Computed values

According to r2SCAN meta-GGA, neutral H at an interstitial site (H(i)) in hexagonal CaF2 in P-62m (27-atom simulation cell) (remark: doubtful) has a largest local spin magnetic moment μ_spin of 0.444 μB.
According to HISS, a (10-10)-oriented surface of hexagonal Ca3MnGa3Ge2 in P-62m (d_slab = 18.1 Å) has a density of states within about 0.2 eV of the Fermi energy of 0.257 states/eV per atom, a spin polarisation in the vicinity of the Fermi level of -27.80 % and a largest local spin magnetic moment μ_spin of 4.480 μB.
At the r2SCAN-L level, trigonal K3TiNb2O9 in P-3m1 shows a density of states within about 0.4 eV of the Fermi energy of 0.390 states/eV per atom.
At the HSE06 hybrid DFT level, a (0001)-oriented surface of hexagonal FeCo3Ni3 in P63/m (d_slab = 10.0 Å) shows a theoretical band-gap energy of 0.00 eV.
According to PET-MAD-S 1.6 (machine-learned potential), Nb2RhAl3 in P63/mmc has a heat of formation of -0.70 eV atom⁻¹.
At the HSE06 hybrid DFT level, a neutral As vacancy (VAs) (4-fold site) in orthorhombic MoAs2 in Cmc21 (36-atom simulation cell) shows a density of states within about 0.4 eV of the Fermi energy of 0.228 states/eV per atom.
According to r2SCAN meta-GGA, a (010)-oriented surface of orthorhombic Sc2ZrNiAu2Al3 in Amm2 (d_slab = 18.7 Å) has an avg. NN distance rNN of 2.639 Å, a distance between the top and bottom atomic planes of the slab of 17.16 Å and a minimum nearest-neighbour distance of 2.455 Å.
At the r2SCAN meta-GGA level, Sr2Au2Bi in P4/mbm shows a cell parameter a of 8.203 Å and a lattice parameter c of 4.261 Å.
According to WC, tetragonal Mg2NbRh4In in P4/mmm has a density of states within about 0.4 eV of the Fermi energy of 0.355 states/eV per atom.
At the DFT (PBEsol) level, a neutral Cu vacancy (VCu) (site 1 of 2) in monoclinic YCuAl2 in C2/m (36-atom simulation cell) shows a density of states within about 0.4 eV of the Fermi energy of 0.554 states/eV per atom.
According to EAM (force field), tetragonal AgCu9 in P4/m (remark: without LO-TO splitting) has a top zone-centre optical mode of 250 cm⁻¹.
At the DFT (PBEsol) level, a neutral native Si interstitial (Si(i)) in cubic U4Re7Si6 in Im-3m (34-atom simulation cell) shows a density of states within about 0.4 eV of the Fermi energy of 0.896 states/eV per atom.